Computed values

GW (G0W0@r²SCAN) predicts that a sheet of Mo4Se7S (R3m, rhombohedral) (thickness 1 layer) has a computed smallest direct gap of 2.401 eV.